Computed values

Crystal & Symmetry & System & Functional & Average nearest-neighbor distance [Å] & Mean distance d_avg of the 10 nearest atoms from the Ni site [Å] \\
\hline
hexagonal InNi & P6/mmm, no. 191 & fixed CuIn cell & r²SCAN & 2.679 & 2.683 \\